GGA-PBEsol gives B2InMo4P (P-6m2) a theoretical band gap of 0.00 eV.

GGA-PBEsol gives TiCo2Al2 (I4/mmm) (at 6 GPa) a net magnetic moment of 0.50 μB per atom.

TASK predicts that Ca2PbTe3 (P-3m1) has a hole mass (harmonic mean over directions) of 0.370 m_e.

GGA-PBEsol gives Al2GaN3 (Imm2) (biaxially strained by -1% in the (001) plane) a lowest optical phonon at the zone centre (negative if imaginary) of 207.2 cm⁻¹, a mean lattice thermal conductivity at 300 K of 112.4 W/(m K) and a mean lattice thermal conductivity at 300 K with a single isotope of each element of 118.0 W/(m K).

GGA-PBEsol predicts that NaLaTe2 (P-3m1) has a bulk modulus of 27 GPa.

HSE06 hybrid DFT gives PdCu4Sb (F-43m) (+3.38% shear strain between [001] and [110]) a lowest optical phonon at the zone centre (negative if imaginary) of 15.83 cm⁻¹.

MACE-MPA-0 (machine-learned potential) gives MgAg2SnSe4 (I-42m) a lowest optical phonon at the zone centre (negative if imaginary) of 37.63 cm⁻¹.

MN12-SX predicts that LiNSr2Te (P4/mmm) has a theoretical smallest direct gap of 1.054 eV.

GGA-PBEsol gives ZrSnO4 (I-4m2) a lowest optical phonon at the zone centre (negative if imaginary) of 137.9 cm⁻¹, a mean lattice thermal conductivity at 300 K of 17.22 W/(m K), a lattice thermal conductivity across the c axis at 300 K of 20.81 W/(m K), a lattice thermal conductivity along the c axis at 300 K of 10.04 W/(m K) and a mean lattice thermal conductivity at 300 K with a single isotope of each element of 17.50 W/(m K).

optB88-vdW predicts that In3NAs2 (P3m1) (-2% biaxial strain in the (10-10) plane) has a density of states within about 0.2 eV of the Fermi level of 0.114 states/eV per atom.

GGA-PBEsol gives Cu4Mo (I4/m) a resistivity from phonons at 300 K (in the basal plane) of 49.40 μΩ cm, a resistivity from phonons at 300 K (along c) of 35.59 μΩ cm, an electron-phonon coupling constant λ of 0.333 and an electrons' mean free path at 300 K of 3.072 nm.

GW (G0W0@PBE) predicts that AlAs4In4P (Imm2) (under an applied pressure of 4.5 GPa) has a theoretical smallest direct gap of 1.188 eV.